{"formula": "HfSnO₄", "sg": "Cmmm, orthorhombic", "xc": "PBE", "lattice parameter along the a axis [angstrom]": 6.853, "lattice parameter b [angstrom]": 6.903, "cell length c [angstrom]": 3.226, "density ρ [g/cc]": 7.861, "mean nearest-neighbour (NN) spacing [angstrom]": 2.093, "shortest nearest-neighbor distance [angstrom]": 2.090}
{"formula": "ordered PbZr₀.₅Ti₀.₅O₃", "sg": "Pm, monoclinic", "case": "V_O× (next to 2 Zr), supercell of 30 atoms", "xc": "r²SCAN", "average outward movement of the atoms coordinating the defect site [angstrom]": 0.025, "maximum host-atom displacement [angstrom]": 0.144}
{"formula": "BC₂N(110)", "sg": "P222₁, orthorhombic", "case": "film thickness 12.8 Å", "xc": "PBE", "remark": "doubtful: it includes the strain energy of another functional's geometry", "surface energy per unit area [J m⁻²]": 3.04}
{"formula": "zinc-blende ZnS(110)", "sg": "F-43m, cubic", "case": "film thickness 15.1 Å", "xc": "optB88-vdW", "remark": "doubtful: it includes the strain energy of another functional's geometry", "surface energy per unit area [J m⁻²]": 0.64}